Ba3Lu2O6 (I4/mmm)
functional: r2SCAN meta-GGA
2p orbital population per O atom (occupied states): 5.2
oxygen 2p band centre (filled states only, valence band top at zero): -1.56 eV

SnGa2Rh5La2 (P4/mbm, No. 127)
functional: r2SCAN meta-GGA
5d orbital population per La atom (occupied states): 2.1
mean energy of the filled lanthanum 5d states measured from the Fermi level: -3.05 eV
4f orbital population per La atom (occupied states): 0.2
mean energy of the filled lanthanum 4f states measured from the Fermi level: -2.11 eV
4d orbital population per Rh atom (occupied states): 8.4
mean energy of the filled rhodium 4d states measured from the Fermi level: -2.39 eV

YInGeS4 (P21)
functional: r2SCAN+rVV10
4d orbital population per Y atom (occupied states): 1.7
5s orbital population per In atom (occupied states): 1.9
indium 5s band centre (filled states only, valence band top at zero): -2.63 eV
5p orbital population per In atom (occupied states): 0.9
4s orbital population per Ge atom (occupied states): 1.2
germanium 4s band centre (filled states only, valence band top at zero): -10.55 eV

Ca2Pt4CuGa3 (P-4m2)
functional: r2SCAN meta-GGA
5d orbital population per Pt atom (occupied states): 9.1
mean energy of the filled platinum 5d states measured from the Fermi level: -3.60 eV
3d orbital population per Cu atom (occupied states): 9.8
mean energy of the filled copper 3d states measured from the Fermi level: -2.65 eV
4s orbital population per Ga atom (occupied states): 1.4
mean energy of the filled gallium 4s states measured from the Fermi level: -6.90 eV

Mn8Ba8O21 (Pm, No. 6)
functional: r2SCAN+U
5p orbital population per Ba atom (occupied states): 5.9
barium 5p band centre (filled states only, valence band top at zero): -11.44 eV
3d orbital population per Mn atom (occupied states): 4.9
manganese 3d band centre (filled states only, valence band top at zero): -3.87 eV
2p orbital population per O atom (occupied states): 5.2
oxygen 2p band centre (filled states only, valence band top at zero): -2.91 eV

SnZnGe2O6 (C2/c, No. 15)
functional: r2SCAN meta-GGA
4s orbital population per Ge atom (occupied states): 0.5
germanium 4s band centre (filled states only, valence band top at zero): -8.94 eV
4p orbital population per Ge atom (occupied states): 1.0
germanium 4p band centre (filled states only, valence band top at zero): -5.55 eV
2p orbital population per O atom (occupied states): 5.1
oxygen 2p band centre (filled states only, valence band top at zero): -3.88 eV

CuTi4Ge3 (I4/mcm, No. 140)
functional: r2SCAN meta-GGA
3d orbital population per Ti atom (occupied states): 3.0
mean energy of the filled titanium 3d states measured from the Fermi level: -1.69 eV
3d orbital population per Cu atom (occupied states): 9.7
mean energy of the filled copper 3d states measured from the Fermi level: -3.52 eV
4s orbital population per Ge atom (occupied states): 1.4
mean energy of the filled germanium 4s states measured from the Fermi level: -9.35 eV

ZnPtZr4 (I422, No. 97)
functional: r2SCAN meta-GGA
4d orbital population per Zr atom (occupied states): 3.1
mean energy of the filled zirconium 4d states measured from the Fermi level: -1.39 eV
5d orbital population per Pt atom (occupied states): 8.9
mean energy of the filled platinum 5d states measured from the Fermi level: -4.21 eV
3d orbital population per Zn atom (occupied states): 9.9
mean energy of the filled zinc 3d states measured from the Fermi level: -7.32 eV

BiSF (P63mc, No. 186)
functional: r2SCAN meta-GGA
2p orbital population per F atom (occupied states): 5.6
fluorine 2p band centre (filled states only, valence band top at zero): -4.40 eV

ZnLa2Si3 (Fmmm, No. 69)
functional: r2SCAN meta-GGA
3p orbital population per Si atom (occupied states): 3.0
mean energy of the filled silicon 3p states measured from the Fermi level: -3.58 eV

TaTiSb (I4/mmm, No. 139)
functional: r2SCAN meta-GGA
3d orbital population per Ti atom (occupied states): 3.0
mean energy of the filled titanium 3d states measured from the Fermi level: -1.67 eV
5d orbital population per Ta atom (occupied states): 4.2
mean energy of the filled tantalum 5d states measured from the Fermi level: -2.33 eV
5s orbital population per Sb atom (occupied states): 1.5
mean energy of the filled antimony 5s states measured from the Fermi level: -10.62 eV

KBeGaCl4 (P21/m)
functional: r2SCAN+rVV10
3p orbital population per K atom (occupied states): 6.0
potassium 3p band centre (filled states only, valence band top at zero): -11.88 eV
4s orbital population per Ga atom (occupied states): 1.9
gallium 4s band centre (filled states only, valence band top at zero): -2.12 eV
4p orbital population per Ga atom (occupied states): 0.7
3p orbital population per Cl atom (occupied states): 5.4